{"compound": "infinite-layer SrCuO2", "space_group": "P4/mmm", "system": "Pt substituting for Cu, 1 in 8", "method": "r2SCAN", "lattice constant a [Å]": 3.927, "lattice constant c [Å]": 3.450, "mean distance from the doped site to its 4 nearest neighbours [Å]": 2.030, "change in volume per atom [%]": 1.101}